Zr3N2 (R-3c, #167) was studied in DFT (PBE), where its mean atomic volume equals 14.5 Å3/atom. Within DFT (PBEsol), the (010) face of WMoSi4 (Cmmm, #65) (15.6 Å film) is found to have a mean nearest-neighbour distance of 2.561 Å, a film thickness (nucleus to nucleus) of 14.17 Å and a separation of the closest pair of atoms of 2.507 Å. Within PBE+D3(BJ), an ultrathin sheet of γ-gallium monoselenide (R3m, #160) (3 layers) is found to have a cleavage energy of 0.33 J m⁻². The (010) face of Ni3Te2 (P2_1/m, #11) (5.6 Å film) was studied in DFT (PBE), where its E_vac − E_F equals 4.41 eV. Within DFT (PBEsol), zinc incorporated on the gallium sublattice in wurtzite gallium monophosphide (5.56% Zn) is found to have a unit-cell edge length a of 3.821 Å, a cell parameter along the c axis of 6.328 Å, an average nearest-neighbor distance at the 4-coordinate dopant site of 2.334 Å and a ΔV/V (per-atom volumes) of -0.317 %. The (11-20) face of NbMoN2 (P6_3/mmc, #194) (5.8 Å film) was studied in MACE-MPA-0 (machine-learned potential), where its specific surface energy equals 2.17 J m⁻². ZrNbCN (P4/mmm, #123) (under +3.6% of biaxial strain in the (001) plane (on the ordered crystal's own axes)) was studied in DFT (PBE), where its DOS near E_F (about ±0.4 eV) equals 0.380 states/eV per atom. Within DFT (PBE), the (11-20) face of MgCdZn2O4 (P3m1, #156) (8.4 Å film) is found to have an electron affinity (EA) of 4.49 eV. An ultrathin sheet of titanium disulphide (TiS2) (P-3m1, #164) (3 layers) was studied in PBE+D3(BJ), where its cleavage energy equals 0.56 J m⁻². A sheet of ZrMoS4 (Pmma) (1 layer) was studied in PBE+D3(BJ), where its ΔE_f equals -1.03 eV atom⁻¹. The (010) face of RuCo5Ni (Cm, #8) (5.1 Å film) was studied in DFT (PBE), where its theoretical energy gap equals 0.00 eV. WMo3SeTe7 (Pm, #6) was studied in PBE+D3(BJ), where its average layer spacing d_avg equals 13.23 Å. Ca2Ti2MnO8 (C2/m, #12) was studied in DFT (PBEsol), where its max. atomic spin moment m_s equals 2.390 μB. MgScIn5HfO12 (C2, #5) was studied in HSE06 hybrid DFT (remark: doubtful: it includes the strain energy of another functional's geometry), where its excess enthalpy over a mechanical mixture of C2 MgSc6HfO12 and C2 MgIn6HfO12 equals -6.764 meV/atom. A neutral platinum monovacancy in Pt2CuAl (P4/mmm, #123) (32-atom cell, from the pure elements) was studied in r2SCAN meta-GGA (remark: doubtful: it includes the strain energy of another functional's geometry), where its defect formation enthalpy ΔH_f equals 2.20 eV. A neutral In interstitial in In3Cu5O4 (P2) (24-atom cell) was studied in DFT (PBE) (remark: doubtful: the average over energy may be far from the value at the Fermi level itself, and can even change the other way), where its DOS near E_F (about ±0.4 eV) equals 0.205 states/eV per atom. Antimony incorporated on the tellurium sublattice (next to 1 Cd and 3 Hg) in CdHg2Te3 (P3m1, #156) (1 in 12) was studied in DFT (PBEsol), where its theoretical E_gap (HOMO-LUMO) equals 0.000 eV. The (0001) face of hcp metallic silver (P6_3/mmc, #194) (14.4 Å film) was studied in DFT (PBEsol), where its DOS near E_F (about ±0.2 eV) equals 0.307 states/eV per atom. Within MACE-MPA-0 (machine-learned potential), a neutral oxygen monovacancy in calcite-type indium(III) borate (40-atom cell, from the pure elements) is found to have a defect formation enthalpy ΔH_f of 5.91 eV. Within r2SCAN meta-GGA, tin incorporated on the indium sublattice (next to 4 Sb) in In3PSb2 (P3m1, #156) (1 in 12) is found to have an energy of substitution of 0.88 eV. Cu2Zn (C2/m, #12) was studied in DFT (PBE), where its unit-cell edge length a equals 8.637 Å, its b-axis lattice constant equals 2.644 Å, its cell parameter along the c axis equals 7.366 Å, its theoretical density equals 8.350 g cm⁻³, its mean nearest-neighbour distance equals 2.596 Å and its ∠(a, c) of the conventional cell equals 114.5 degrees. Neutral interstitial zirconium in hafnium zirconate (HfZrO4) (P-4m2, #115) (24-atom cell) was studied in LAK, where its theoretical largest spacing between adjacent energy levels near the Fermi level equals 2.385 eV and its theoretical E_gap (HOMO-LUMO) equals 1.151 eV. Within DFT-LDA, neutral antisite sulfur on the molybdenum sublattice in a sheet of moly disulfide (MoS2) (under +1.5% of biaxial strain in its plane, 36-atom cell) is found to have a thickness between the outermost atoms of 3.092 Å, a mean radial displacement of the defect's first coordination shell (positive outward) of 0.064 Å and a maximum atomic displacement in the host lattice of 0.106 Å. Within HSE03, the (10-10) face of B4 magnesium monoxide (5.7 Å film) is found to have a theoretical smallest direct gap of 4.258 eV. Measurements on bulk MgO (rock-salt, Fm-3m) find a band gap of 8.0 eV (approximate value). Within DFT (PBE), the (110) face of W2GeSi3 (P4mm, #99) (9.2 Å film) is found to have an E_vac − E_F of 4.39 eV. Within DFT (PBEsol), the (0001) surface of beta-Sn3N4 (P63/m) (5.2 Å film) is found to have an electron affinity (EA) of 5.61 eV. The (001) face of rock-salt manganous oxide (Fm-3m, #225) (11.1 Å film) was studied in rigid-ion Morse (force field) (remark: not the ground state), where its specific surface energy equals 0.96 J m⁻². The (010) face of TaNb2C3 (Immm, #71) (8.9 Å film) was studied in r2SCAN meta-GGA (remark: doubtful: it includes the strain energy of another functional's geometry), where its specific surface energy equals 1.55 J m⁻². Si7P (R-3m, #166) (close pair) was studied in DFT (PBE) (remark: doubtful), where its E(pair) − E(isolated defects) equals 0.079 eV. Within PBE0@PBE, the (010) face of Sr3P4 (Fdd2, #43) (8.6 Å film) is found to have an electron affinity (EA) of 1.51 eV. A neutral selenium monovacancy (site 2 of 3) in InGa3TeSe3 (P3m1, #156) (under -2.4% of biaxial strain in the (0001) plane (on the ordered crystal's own axes), 32-atom cell) was studied in PBE+D3(BJ), where its mean radial displacement of the defect's first coordination shell (positive outward) equals -0.282 Å and its maximum atomic displacement in the host lattice equals 0.293 Å. Within DFT (PBEsol), PbSiGe2 (R3m, #160) is found to have a unit-cell edge length a of 4.166 Å and a cell parameter along the c axis of 20.76 Å.